DFT results

With TASK, we obtain for a 2D form of orthorhombic WSTe in Pmma, orthorhombic (N = 3 layers) an electron affinity of 3.46 eV.